Simulation summary

rev-vdW-DF2 predicts that Al_Zn (3-fold site) in Ca3RhZn3 [P-1] (1 in 12) has a near-Fermi-level density of states (DOS, window half-width ≈ 0.4 eV) of 0.617 states/eV per atom.
PBEsol predicts that O_i^{0} in ZnV2O4 [P3m1] (42-atom cell, from the pure elements) (remark: doubtful) has a defect formation energy of -1.30 eV.
GW (G0W0@r2SCAN) predicts that Se_Te^{0} (site 1 of 3) in Pb4SeTe3 [Pm] (32-atom cell) has a theoretical maximum gap around the Fermi energy of 0.581 eV and a theoretical energy separation between the highest filled and lowest empty states of 0.581 eV.
PBEsol gives the (110) facet of PdAuSn [I4mm] (12.5 Å film) a vacuum work function of 4.69 eV.
PBEsol gives the (10-10) facet of TiPt2Ga [P63/mmc] (10.9 Å film) a surface energy γ of 2.36 J/m².
HSE06 gives the (11-20) facet of RbLi2BiCl6 [R-3] (9.9 Å film) a theoretical band-gap energy of 4.50 eV.
PBEsol predicts that MgHfZrAg [P4mm] has a volume per atom of 20.4 Å³/atom.
DD-r2SCANH predicts that Ca3Mg2Cu2As4 [P-3m1] has a theoretical maximum gap around the Fermi energy of 1.036 eV and a theoretical energy separation between the highest filled and lowest empty states of 1.036 eV.
r2SCAN gives P_O (next to 1 Ti) in K2Ti2O5 [C2/m] (1 in 20) an energy of substitution of 5.80 eV.
HSE06 predicts that La2AuZnSi2 [P-6m2] has a near-Fermi-level density of states (DOS, window half-width ≈ 0.2 eV) of 0.650 states/eV per atom.
LDA gives Mn_Cu (next to 10 Cu, 3 Ni and 1 Y) in YNi3Cu9 [P-1] (1 in 18) a near-Fermi-level density of states (DOS, window half-width ≈ 0.4 eV) of 0.544 states/eV per atom, a spin polarisation of the electronic states near the Fermi level of -7.77 %, a total magnetic moment per cell of 3.929 μB and a largest single-site spin moment (m_max) of 3.393 μB.
r2SCAN predicts that Y4AsSe3 [Cmmm] has a near-Fermi-level density of states (DOS, window half-width ≈ 0.4 eV) of 0.419 states/eV per atom.
HISS+SOC gives La2Ir2Ga3 [C2/m] a volume per atom of 20.5 Å³/atom.
HSE06 predicts that Si_In (site 1 of 7) in In7N3P3As [Cm] (7.14% Si) has a near-Fermi-level density of states (DOS, window half-width ≈ 0.4 eV) of 0.098 states/eV per atom.
r2SCAN predicts that Pb_Sn (site 1 of 5) in Sn5Ge2Si5 [P1] (1 in 10) has an energy of substitution of 0.51 eV.
LDA predicts that a neutral B interstitial in TiWB2 [Pmc21] (32-atom cell) has a near-Fermi-level density of states (DOS, window half-width ≈ 0.4 eV) of 0.237 states/eV per atom.
HSE06 predicts that the (110) surface of CoCr2Se4 [C2/m] (3.4 Å film) (remark: doubtful: it includes the strain energy of another functional's geometry) has a surface energy γ of 0.52 J/m².
SevenNet-0 (machine-learned potential) gives V_Al^{0} in RuPtZnAl [F-43m] (32-atom cell, from the pure elements) a defect formation energy of 3.24 eV.
PBEsol gives the (001) surface of NiNbO4 [C2/m] (12.2 Å film) a near-Fermi-level density of states (DOS, window half-width ≈ 0.2 eV) of 0.173 states/eV per atom, a spin polarisation of the electronic states near the Fermi level of 11.56 % and a largest single-site spin moment (m_max) of 0.910 μB.
PBEsol predicts that the (100) facet of Fe8Pt [I4/mmm] (4.3 Å film) has a net magnetic moment μ of 2.56 Bohr magnetons per atom.
r2SCAN predicts that TiNb2Mo5 [I4/mmm] has a near-Fermi-level density of states (DOS, window half-width ≈ 0.4 eV) of 0.791 states/eV per atom.
PBEsol gives Hf substituting for Zr in ZrTiTa2N4 [Pmm2] (under -1% of biaxial strain in the (001) plane (on the ordered crystal's own axes), 1 in 4) a near-Fermi-level density of states (DOS, window half-width ≈ 0.4 eV) of 0.356 states/eV per atom.
MACE-MPA-0 (machine-learned potential) gives Co3Ni2 [R-3m] a Voigt–Reuss–Hill shear modulus of 100.8 GPa, a Young's modulus (Voigt–Reuss–Hill average) of 259.7 GPa, a C11 of 365.9 GPa, a C12 of 138.6 GPa, a C13 of 113.7 GPa and a C33 of 380.8 GPa.
r2SCAN gives the (0001) surface of BiF3 [P-3c1] (10.7 Å film) an electron affinity of 3.25 eV.